First-principles data

Compound	Symmetry	Theory	Remark	Energy difference ΔE with respect to the I4/mmm phase [meV/atom]
cubic GaSe	F-43m, cubic	PET-OMat-S (machine-learned potential)	-	138.2
cubic SnTe	F-43m, cubic	PBEsol+SOC	doubtful: it includes the strain energy of another functional's geometry	269.4
HgF	P63mc	RPA@r²SCAN	-	406.6
fcc Sn	-	GGA-PBEsol	doubtful: the k-mesh, or the interpolation on it, may be too coarse	15.02
orthorhombic ZnCuPt2	Cmmm, orthorhombic	LDA	doubtful: it includes the strain energy of another functional's geometry	2.46
NbSn	P213	r²SCAN+rVV10	doubtful: it includes the strain energy of another functional's geometry	-74.90
cubic SnSe	F-43m, cubic	WC	doubtful: it includes the strain energy of another functional's geometry	282.7